At the r2SCAN+rVV10 level, AlCl3 adsorbed on amorphous Al2O3 with 7.2 F per nm² (adsorbed as the whole molecule, 0.90 per square nanometre) (remark: not checked against measurements; one small patch, and a learned potential made the glass; the surface is metastable, as it has a lower form; a bond of the surface opens) shows an adsorption energy referenced to half a gas-phase Al2Cl6 molecule of -1.25 eV. According to BEEF-vdW on rescaled rev-vdW-DF2 geometries, atomic Si on the Mo(111) surface (1.9 Si atoms/nm², most stable site) (remark: the same calculation in rev-vdW-DF2 missed its lab check on pure metals) has an adsorption energy (Si taken from solid Si, negative if exothermic) of -1.57 eV.